DFT results

Cu2Mg2Ca (I4/mmm) was studied in HSE12s, where its electronic density of states near the Fermi level (within about 0.4 eV) equals 0.395 states/eV per atom.
A neutral gold vacancy (V_{Au}) (5-fold site) in Ga4AgAu3Sr2 (P-4m2) (30-atom cell) was studied in vdW-DF-C09, where its electronic density of states near the Fermi level (within about 0.4 eV) equals 0.462 states/eV per atom.
Within PBEsol, a neutral iron vacancy (V_{Fe}) in CuPt6Fe (Fm-3m) (32-atom cell) (remark: not the ground state) is found to have an electronic density of states near the Fermi level (within about 0.4 eV) of 0.919 states/eV per atom, a near-E_F spin polarization of -8.69 % and a largest local spin magnetic moment μ_spin of 3.189 μ_B.
A neutral indium-on-aluminum antisite (In_{Al}) in Al2In3As5 (C2/m) (30-atom cell) was studied in r2SCAN+D4, where its electronic density of states near the Fermi level (within about 0.4 eV) equals 0.436 states/eV per atom.
In4Au3 (I-43d) was studied in HSE06 (remark: doubtful), where its electronic density of states near the Fermi level (within about 0.4 eV) equals 0.247 states/eV per atom.
Ga substituting for Al in TiCu2Al (Fm-3m) (1 in 8) was studied in r2SCAN, where its electronic density of states near the Fermi level (within about 0.4 eV) equals 0.421 states/eV per atom.
Within HSE06, SnAg4 (I4/m) is found to have an electronic density of states near the Fermi level (within about 0.4 eV) of 0.240 states/eV per atom, a VRH shear modulus G of 23.22 GPa, an E_VRH of 63.67 GPa, a C11 of 107.5 GPa, a C12 of 68.16 GPa and a C13 of 72.34 GPa.
A neutral ruthenium-on-yttrium antisite (Ru_{Y}) (next to 6 Rh and 2 Ru) in Rh5RuY6 (Cmmm) (36-atom cell) was studied in HSE06, where its electronic density of states near the Fermi level (within about 0.4 eV) equals 0.373 states/eV per atom.
Within WC, a neutral Pd vacancy in IrPt6Pd (P4/mmm) (32-atom cell) is found to have an electronic density of states near the Fermi level (within about 0.4 eV) of 1.477 states/eV per atom.
Within optB88-vdW, Hf2TaSSe5 (P3m1) is found to have an electronic density of states near the Fermi level (within about 0.4 eV) of 0.267 states/eV per atom.
Fe2Co2Ni3Au5 (Cm) was studied in r2SCAN, where its electronic density of states near the Fermi level (within about 0.4 eV) equals 0.691 states/eV per atom, its near-E_F spin polarization equals -60.36 %, its largest local spin magnetic moment μ_spin equals 3.323 μ_B and its energy of mixing ΔE_mix (reference states: FeCoNi4 and FeCoAu4, both in space group Amm2) equals 60.11 meV/atom.
BiIn3Au12 (Amm2) was studied in OFR2, where its electronic density of states near the Fermi level (within about 0.4 eV) equals 0.287 states/eV per atom.
Platinum incorporated on the nickel sublattice (Pt_{Ni}) in ZnCuNiZr (F-43m) (1 in 8) was studied in r2SCAN, where its electronic density of states near the Fermi level (within about 0.4 eV) equals 0.639 states/eV per atom.
MoZr4HfN6 (P3m1) was studied in r2SCAN+SOC, where its electronic density of states near the Fermi level (within about 0.4 eV) equals 0.395 states/eV per atom.
Within PBEsol, Ti4Fe3Pd (P4/mmm) is found to have an electronic density of states near the Fermi level (within about 0.4 eV) of 0.903 states/eV per atom, a near-E_F spin polarization of 14.45 % and a largest local spin magnetic moment μ_spin of 0.503 μ_B.
Fe2ScYCGe2 (Cm) was studied in HSE06, where its electronic density of states near the Fermi level (within about 0.4 eV) equals 0.352 states/eV per atom.
A neutral lithium interstitial (Li_{i}) in CoMgK2H6 (P-3) (30-atom cell) was studied in PBEsol+SOC, where its electronic density of states near the Fermi level (within about 0.4 eV) equals 0.251 states/eV per atom.
Gallium incorporated on the germanium sublattice (Ga_{Ge}) in Fe2Mn4GeSi (P-4m2) (1 in 4) was studied in r2SCAN (remark: doubtful: the run may have ended in a false, metastable or unconverged electronic or spin state), where its electronic density of states near the Fermi level (within about 0.4 eV) equals 0.650 states/eV per atom, its near-E_F spin polarization equals -4.77 %, its total spin moment per cell equals 63.03 μ_B and its largest local spin magnetic moment μ_spin equals 3.405 μ_B.
Co4Zn4Sn2SiGe (Imm2) was studied in rSCAN, where its electronic density of states near the Fermi level (within about 0.4 eV) equals 0.555 states/eV per atom.
Within HISS, 4Hb-tantalum disulphide is found to have an electronic density of states near the Fermi level (within about 0.4 eV) of 0.419 states/eV per atom.
A neutral germanium vacancy (V_{Ge}) (site 3 of 10) in Ge10Si3C3 (P3m1) (48-atom cell) was studied in r2SCAN (remark: doubtful: a label or description may not fit the structure that was computed), where its electronic density of states near the Fermi level (within about 0.4 eV) equals 0.154 states/eV per atom.
A neutral nitrogen interstitial (N_{i}) in Al3Fe2Ca (Cmcm) (24-atom cell) was studied in PBEsol, where its electronic density of states near the Fermi level (within about 0.4 eV) equals 0.630 states/eV per atom, its near-E_F spin polarization equals -20.16 %, its total spin moment per cell equals 9.573 μ_B and its largest local spin magnetic moment μ_spin equals 1.380 μ_B.
Within HSE06, a neutral nickel-on-magnesium antisite (Ni_{Mg}) in NiRhMg4 (I422) (24-atom cell) is found to have an electronic density of states near the Fermi level (within about 0.4 eV) of 0.375 states/eV per atom.
Antimony incorporated on the bismuth sublattice (Sb_{Bi}) in MnBi2Pd3O8 (P-1) (1 in 4) was studied in r2SCAN+rVV10, where its electronic density of states near the Fermi level (within about 0.4 eV) equals 0.157 states/eV per atom, its near-E_F spin polarization equals 20.00 %, its total spin moment per cell equals 6.025 μ_B and its largest local spin magnetic moment μ_spin equals 2.804 μ_B.
Within LDA, platinum incorporated on the nickel sublattice (Pt_{Ni}) in Zn3Ni2Ge (Fd-3m) (1 in 8) is found to have an electronic density of states near the Fermi level (within about 0.4 eV) of 0.330 states/eV per atom.
A neutral O vacancy (next to 1 Hf and 2 Mo) in HfMoO4 (Cmmm) (24-atom cell) was studied in r2SCAN (remark: doubtful: the average over energy may be far from the value at the Fermi level itself, and can even change the other way), where its electronic density of states near the Fermi level (within about 0.4 eV) equals 0.232 states/eV per atom and its near-E_F spin polarization equals 80.19 %.
Within r2SCAN, HfPd6Ag (P4/mmm) is found to have an electronic density of states near the Fermi level (within about 0.4 eV) of 0.737 states/eV per atom.
Within r2SCAN, Rh4LiSn7 (P1) (middle pair) is found to have an electronic density of states near the Fermi level (within about 0.4 eV) of 0.422 states/eV per atom.
Rh7Co2 (P-31m) was studied in PBEsol (remark: not the ground state), where its electronic density of states near the Fermi level (within about 0.4 eV) equals 1.457 states/eV per atom, its near-E_F spin polarization equals 1.16 % and its largest local spin magnetic moment μ_spin equals 1.604 μ_B.
Within r2SCAN, tellurium incorporated on the selenium sublattice (Te_{Se}) in Bi4SeS (P-3m1) (1 in 6) is found to have an electronic density of states near the Fermi level (within about 0.4 eV) of 0.458 states/eV per atom.
A neutral Ge vacancy (site 2 of 2) in BaLaRu2Ge2 (P4mm) (24-atom cell) was studied in LDA, where its electronic density of states near the Fermi level (within about 0.4 eV) equals 0.744 states/eV per atom.
Sulfur incorporated on the nitrogen sublattice (S_{N}) (next to 6 Ta) in MoTa3N2 (P3m1) (1 in 8) was studied in HSEsol, where its electronic density of states near the Fermi level (within about 0.4 eV) equals 0.440 states/eV per atom.